Computed values

r²SCAN gives intermetallic Sr2AuAl (space group R3m) an energy of formation of -0.52 eV/atom. GGA-PBEsol predicts that Ag2GeSiTe4 (space group Fmm2) has an energy of formation of 0.02 eV/atom. r2SCAN+rVV10 predicts that intermetallic Ni2BiCuIn8 (space group P422) has an energy of formation of -0.01 eV/atom. r²SCAN predicts that the calcium lanthanum palladium silicide CaLaPd2Si4 (space group Amm2) has an energy of formation of -0.77 eV/atom. PBEsol+D3 gives BiInOS2 (space group P4/nmm) (remark: doubtful: it includes the strain energy of another functional's geometry) an energy of formation of -0.90 eV/atom. LDA gives the cobalt nickel aluminum silicide CoNiAlSi2 (space group Pm) (remark: doubtful: it includes the strain energy of another functional's geometry) an energy of formation of -0.62 eV/atom. HSE06 gives intermetallic YIr2In (space group P63/mmc) (remark: doubtful: it includes the strain energy of another functional's geometry) an energy of formation of -0.53 eV/atom. WC predicts that the platinum hafnium germanide Pt6HfGe4 (space group P-6m2) has an energy of formation of -0.46 eV/atom. PET-OMat-S (machine-learned potential) predicts that Y3ScGeBiS2 (space group Pm) has an energy of formation of -1.36 eV/atom. LAK predicts that Rh4As4Te3Se (space group R3) (remark: doubtful: it includes the strain energy of another functional's geometry) has an energy of formation of -0.46 eV/atom. rSCAN predicts that Mg2SSe (space group C2/c) (remark: doubtful: it includes the strain energy of another functional's geometry) has an energy of formation of -1.56 eV/atom. GGA-PBEsol predicts that the mercury selenide HgSe (space group P63/mmc) has an energy of formation of -0.09 eV/atom. In the lab, HgSe (α, F-43m) shows a formation enthalpy of -58 kJ/mol (298 K, average of high-temperature measurements, third law vapour pressure).